Computed values

| formula | case | theory | height h of C above the top atoms of the bare surface [Å] | minimum C–Si interatomic distance [Å] | minimum C–Ni interatomic distance [Å] | Bader charge of the carbon atom [e] |
|---|---|---|---|---|---|---|
| C occupying an interstitial site under the Ni-terminated (100) surface of delta-Ni2Si | lattice setting b < a < c, 1.9 × 10¹⁴ C atoms/cm², most stable site at depth 2.15–4.3 Å | rev-vdW-DF2 | -4.54 | 1.84 | 1.91 | -1.74 |